Simulation summary

Task: estimate the LAK on r2SCAN geometries result for a Zn atom (bonded to 4 O; 2.64 Å from the defect) at interstitial H (charge -1; as a hydroxyl; nearest metals Ga at 2.5 Å, Ga at 2.5 Å, Zn at 2.6 Å, Zn at 3.0 Å and In at 3.3 Å) in InGaZnO4 with an amorphous structure (remark: such values missed their lab check; a learned potential made the glass; it may ionize in a larger cell; metals trap two of the electrons, and in HSE06 such forms are almost never as stable as charge +1; includes a lasting rearrangement of the glass).
Answer: quadrupole coupling C_Q of ⁶⁷Zn 21.6 MHz